Calculated properties

r2SCAN gives Lu3 Ru2 Sc3 (C2) a formation energy of -0.34 eV/atom. rev-vdW-DF2 gives CNCl (Pmmn) a formation energy of 0.31 eV/atom. r²SCAN+rVV10 predicts that C1 O4 Zr1 (Amm2) has a formation energy of -2.45 eV/atom. r²SCAN+D3 predicts that Cl2 Nb1 S2 (C2/m) has a formation energy of -1.26 eV/atom.